4H-SiC (space group P6_3mc, #186), Cl–As complex (Cl_C–As_Si), hexagonal (h) Si site and quasicubic (k) C site, spin moment 0 μB (q = +2) and 1 μB (q = +1), metastable at q = +1; HISS; ΔQ (+2/+1): 1.67 amu^½ Å; maximum ionic displacement between the +2 and +1 charge states: 0.29 Å
alpha-quartz SiO2 (space group P3221), S on O's site next to interstitial H, net spin 0 μB at charge +1 and 1 μB at charge 0, in a metastable form at charge 0; HSE06 (remark: one charge is never the lowest (negative U)); ΔQ (+1/0): 2.46 amu^½ Å; maximum ionic displacement between the +1 and 0 charge states: 1.41 Å
GaAs, W on the Ga site (W_Ga), spin-polarized, total moment 2 μB at charge state +1 and 1 μB at charge state 0; HSE06 (remark: the spin is unsure); ΔQ (+1/0): 1.09 amu^½ Å; maximum ionic displacement between the +1 and 0 charge states: 0.04 Å
2H-WSe2, Re on the W site (Re_W), spin-polarized, total moment 1 μB at charge state 0 and 0 μB at charge state -1; HSE06; ΔQ (0/-1): 2.93 amu^½ Å; maximum ionic displacement between the 0 and -1 charge states: 0.14 Å
interstitial H near the interface of SiO2 on Si0.5Ge0.5(001) strained to Si, 4.0 Å from interface 2 inside Si0.5Ge0.5, charge-dependent bonding: 2 Si at +1, 1 Si at -1; HSE06 (remark: one site in one model; its depth differs with its charge; this method missed its lab check; includes rebonding); ΔQ (+1/-1): 5.9 amu^½ Å
Ge, N–Al complex (N_Ge–Al_Ge), spin-polarized, total moment 0 μB at charge state 0 and 1 μB at charge state -1; DD-r2SCAN (remark: one charge is never the lowest (negative U)); ΔQ (0/-1): 5.24 amu^½ Å; maximum ionic displacement between the 0 and -1 charge states: 0.53 Å
monoclinic HfO2 (space group P21/c), C on O's site next to La on Hf's site, on the O site with 4 Hf neighbours at a mean 2.20 Å, net spin 0 μB at charge -1 and 1 μB at charge -2, in a metastable form at charge -1; r2SCAN (remark: a lower electronic state was found); ΔQ (-1/-2): 2.49 amu^½ Å; maximum ionic displacement between the -1 and -2 charge states: 0.15 Å
H interstitial near the amorphous Al2O3/amorphous Si3N4 interface, 1.1 Å deep in the amorphous Si3N4 measured from interface #2, number of bonds: 1 to O for charge +1 e, 1 to Al and 1 to Si for charge -1 e; HSE06 (remark: one site in one model; a metastable level; its depth differs with its charge; this method missed its lab check; includes rebonding); ΔQ (+1/0): 7.7 amu^½ Å
beta-Si3N4 (space group P63/m), Si on N's site next to interstitial H, on the N site with 3 Si neighbours at a mean 1.74 Å, net spin 1 μB at charge +1 and 0 μB at charge 0; r2SCAN (remark: one charge is never the lowest (negative U)); ΔQ (+1/0): 2.55 amu^½ Å; maximum ionic displacement between the +1 and 0 charge states: 0.35 Å
A-La2O3, vanadium on the La site, M_tot = 3 μ_B at q = -1, M_tot = 4 μ_B at q = -2, metastable state at q = -1; DD-r2SCAN (remark: it has rearranged away from the named sites); ΔQ (-1/-2): 2.94 amu^½ Å; maximum ionic displacement between the -1 and -2 charge states: 0.27 Å
zinc-blende Si0.5Ge0.5 (space group F-43m, #216), Ir on the Si site (Ir_Si), alloy with ordered site occupancy, spin-only moment 0 μ_B at charge state +1, 1 μ_B at charge state 0; DD-r2SCAN; ΔQ (+1/0): 2.33 amu^½ Å; maximum ionic displacement between the +1 and 0 charge states: 0.10 Å
C (space group Fd-3m), Co on C's site, net spin 0 μB at charge +1 and 1 μB at charge 0; r2SCAN; ΔQ (+1/0): 0.94 amu^½ Å; maximum ionic displacement between the +1 and 0 charge states: 0.10 Å